Calculated properties

Calculations on the (010) surface of Sc6AsS5 (C2/m) (16.5 Å film) with rev-vdW-DF2 yield a near-Fermi-level density of states (DOS, window half-width ≈ 0.2 eV) of 0.491 states/eV per atom.
Calculations on a (001) surface slab of WTa2 (about 10 Å thick, with titanium in place of the outermost tantalum) with HSEsol yield a near-Fermi-level density of states (DOS, window half-width ≈ 0.2 eV) of 0.598 states/eV per atom.
Calculations on the (0001) surface of Cu3Si (P63/mmc) (10.2 Å film) with BEEF-vdW yield a near-Fermi-level density of states (DOS, window half-width ≈ 0.2 eV) of 0.373 states/eV per atom.
Calculations on TiMnRh2 (P4/mmm) with r²SCAN yield a near-Fermi-level density of states (DOS, window half-width ≈ 0.2 eV) of 0.193 states/eV per atom, a mean Fermi speed of 3.467 10⁵ m/s, a spin polarisation in the vicinity of the Fermi level of 11.37 % and a maximum local spin moment of 4.012 μB.